DFT results

[HISS] zinc blende gallium(III) arsenide (space group #216), Sb substituting for Ga (SbGa), spin magnetic moments of 0 and 1 μB in charge states +2 and +1, respectively: offset ΔQ of the potential energy curve minima for charge states +2 and +1 = 2.06 amu^½ Å, largest atom displacement on changing charge state, +2/+1 = 0.10 Å
[HISS] α-Al2O3 (space group R-3c), Mg on Al's site next to interstitial H, net spin 1 μB at charge -1 and 0 μB at charge -2, in a metastable form at charge -1 (remark: one charge is never the lowest (negative U); the pair isn't bound at some charges): offset ΔQ of the potential energy curve minima for charge states -1 and -2 = 2.71 amu^½ Å, largest atom displacement on changing charge state, -1/-2 = 0.31 Å